First-principles data

ωB97M-V/C-PCM//B3LYP-D4 gives Si–Si acid hydrolysis of Si(SiH3)2F-SiH3 (silicon cluster model, aqueous, with H3O⁺) (3 further explicit waters, etchant at 1 mol/L, an alternative to the lowest path found, direct path with no adduct) (remark: this method missed its lab check; probably too high, as the hydronium must stay beside the bond) a ΔG‡ at 25 °C (maximum rise in G from the reactants or any prior minimum) of 183.6 kJ/mol.
HISS gives an interstitial O2 molecule in amorphous InGaZnO4 of low density (4.75 g/cm³) (at a site beside a void where it rests at charge 0 as a triplet O2 molecule, with O bonded to Zn at 2.42 Å, and O bonded to no metal) (remark: a learned potential made the glass; not checked against measurements, and a related check on crystals missed; one site in one model) a (0/-2) charge transition level below the CBM of 0.69 eV, a (0/-1) charge transition level below the CBM of 0.84 eV and a (-1/-2) charge transition level below the CBM of 0.55 eV.